Ca2SiO4 (P21/c), at 300 K by r²SCAN -> percentage ratio of third-order to harmonic forces under classical thermal sampling 15, 4ph percentage of the scattering rate of heat-carrying modes 6, percentage of lattice thermal conductivity from wave-like tunnelling 13
Ag2HgSiTe3Se (Cm) by HSE06 + SOC -> undoped thermopower at 600 K with ∇T along the direction of best electrical conduction -248 μV/K, undoped thermopower at 900 K with ∇T along the direction of best electrical conduction -250 μV/K, S (undoped, second-best conducting axis, 600 K) -284 μV/K, S (undoped, second-best conducting axis, 900 K) -271 μV/K, thermoelectric power of the undoped crystal along its least conducting principal axis at 600 K -496 μV/K, thermoelectric power of the undoped crystal along its least conducting principal axis at 900 K -243 μV/K
shandite-type Pd3Tl2S2 by r²SCAN -> intrinsic resistivity at 300 K 67 μΩ cm
SmCuSn (P63mc) by r²SCAN -> Tc (μ* = 0.10, no 4f moments) 0.00 K, Tc (μ* = 0.16, no 4f moments) 0.00 K
mercury zinc oxide Hg2ZnO3 (Cmc21), n-type conduction by r²SCAN + SOC (remark: The undoped crystal's own electrons and holes change the coefficient by 10 μV/K or more up to 10¹⁹ per cm³ at 300 K, up to 10²⁰ at 600 K and up to 10²⁰ at 900 K, and the second set's often at heavier doping and lower temperature too. Those values hang on the gap, and on giving electrons and holes the same relaxation time. r2SCAN usually makes a gap too narrow. HSE06 gives these bands a gap of 0.08 eV) -> (PF/τ)_max (300 K) 4.5 ×10¹⁰ W/(m K² s), (PF/τ)_max (600 K) 8.1 ×10¹⁰ W/(m K² s), (PF/τ)_max (900 K) 12 ×10¹⁰ W/(m K² s)
Sc6TeO12 (R-3), electrons by r²SCAN + SOC -> thermoelectric power at 600 K and a carrier density of 1e+18 cm⁻³ -720 μV/K, thermoelectric power at 600 K and a carrier density of 1e+19 cm⁻³ -522 μV/K, thermoelectric power at 600 K and a carrier density of 1e+20 cm⁻³ -325 μV/K, thermoelectric power at 600 K and a carrier density of 1e+21 cm⁻³ -140 μV/K
copper indium tungsten oxide CuInW2O8 (C2/c) by r²SCAN -> mean on-site interatomic force constant (IFC) for Cu 67 N/m, mean on-site interatomic force constant (IFC) for In 239 N/m, mean on-site interatomic force constant (IFC) for W 701 N/m, mean on-site interatomic force constant (IFC) for O 245 N/m
rhodium vanadium oxide RhVO4 (Cmcm), absolute temperature 300 K by r²SCAN -> phononic part of the thermal conductivity 34 W/(m K), lattice thermal conductivity κ_pure of isotopically pure material 34 W/(m K), κ_lat (grain size 100 nm) 15 W/(m K), lattice thermal diffusivity (D_lat) 14 mm²/s, isochoric heat capacity per unit volume 2.45 MJ/(m³ K), anharmonic linewidth/frequency (heat-capacity-weighted, %) 0.69